Computed values

DFT-PBEsol gives Pr₂Ti₂O₅S₂ in #139 a DOS within ~0.4 eV of EF of 1.173 states/eV per atom, a degree of spin polarisation around EF of 90.35 % and a largest local spin magnetic moment μ_spin of 1.814 μ_B.
DFT-PBEsol gives Y2ScPt6Pd3 in C2/m (+0.75% biaxial strain in the (010) plane) a DOS within ~0.4 eV of EF of 0.686 states/eV per atom, an E_strain of 1.893 meV atom⁻¹ and a ⟨σ∥⟩ (tension positive) of 2.446 GPa.